Calculated properties

Task: estimate the r²SCAN result for an O atom (bonded to 1 In and 3 Zn; 3.75 Å from the defect) at an O vacancy (charge +2; the missing O was bonded to 1 In, 1 Ga and 1 Zn; nearest metals In at 2.6 Å, Zn at 2.9 Å and Zn at 3.4 Å) in reduced-density amorphous InGaZnO4 (ρ = 5.24 g cm⁻³) (remark: not checked against measurements; a learned potential made the glass; includes a lasting rearrangement of the glass; without the cell's charged background, about 0.2 eV higher per unit of positive charge; with the core hole its sign may differ).
Answer: initial-state O 1s core-level binding energy shift relative to the O average in the defect-free film 0.16 eV and O 1s binding energy shift in the initial-state approximation, relative to the same atom without the defect 0.06 eV